crystal  space group  theory  result
CoPdNi2  R-3m  BEEF-vdW  electronic DOS in a window of about ±0.4 eV centered on the Fermi energy 1.303 states/eV per atom; spin polarisation of the electronic states near the Fermi level -67.08 %; largest local spin magnetic moment μ_spin 1.809 μ_B
cubic calcium magnesium nitride Ca3MgN  Pm-3m  optB88-vdW  electronic DOS in a window of about ±0.4 eV centered on the Fermi energy 0.700 states/eV per atom
orthorhombic zirconium iridium silicide ZrIr2Si  Cmcm  MS2  electronic DOS in a window of about ±0.4 eV centered on the Fermi energy 0.566 states/eV per atom
orthorhombic intermetallic RhPb2  Cmce  DFT (PBEsol)  electronic DOS in a window of about ±0.4 eV centered on the Fermi energy 0.492 states/eV per atom